DFT results

| compound | theory | remark | result |
|---|---|---|---|
| rutile ruthenium dioxide (100) covered by trigonal calcium hydroxide (0001) | r2SCAN+rVV10 | this method missed its lab check | out-of-plane static dielectric constant of the film 4.34 |
| silica(001) (I-42d) covered by zircon-type gadolinium vanadate (110) | r2SCAN+rVV10 | - | shortest film–substrate distance 1.64 Å |
| I4/mcm Co2B(101) on Immm CsO(011) | r2SCAN+rVV10 with HSE06 band edges | this method failed a lab check: a barrier's change between two metals on one substrate | Schottky barrier to the conduction band 2.45 eV; Schottky barrier to the valence band 0.77 eV |
| titanium aluminide (101) bonded to strontium fluoride (111) | r2SCAN+rVV10 | - | interface distance d_int 2.01 Å |
| rhombohedral antimony telluride (0001) covered by cubic cadmium sulfide (111)A | r2SCAN+rVV10 | - | work of separation 0.37 J/m²; shortest film–substrate distance 3.14 Å; interface dipole (ID) 0.50 eV |
| orthorhombic iron diselenide (010) covered by orthorhombic niobium monoboride (111) | r2SCAN+rVV10 | this method failed a lab check: work of separation | work of separation 2.16 J/m² |
| MoNi4 on top of gallium arsenide (001) | DFT (r2SCAN) | - | interfacial energy γ 0.84 J/m² |
| silver(110)/monolayer bismuth oxychloride contact | r2SCAN+rVV10 with HSE06 band edges | this method failed a lab check: a barrier's change between two contacts, against spectra | Schottky barrier to the valence band 3.947 eV |
| bcc chromium(110)/cubic lanthanum aluminate (110) | r2SCAN+rVV10 with HSE06 band edges | this method failed a lab check: a barrier's change between two metals on one substrate | Schottky barrier to the conduction band 0.90 eV; Schottky barrier to the valence band 3.97 eV |
| titanium disilicide on top of silicon(001), with Ag segregation | DFT (r2SCAN) | - | interfacial energy γ 1.53 J/m² |
| Pd3Hf/a-Al2O3 stack | DFT (r2SCAN) | a learned potential made the glass; this method failed a lab check: effective work function on HfO₂ | effective work function (EWF) 4.389 eV |
| cubic TiW(100) [bcc (100)]/orthorhombic dicalcium stannide (100) | r2SCAN+rVV10 with HSE06 band edges | this method failed a lab check: a barrier's change between two metals on one substrate | Schottky barrier to the conduction band 0.02 eV; Schottky barrier to the valence band 0.36 eV |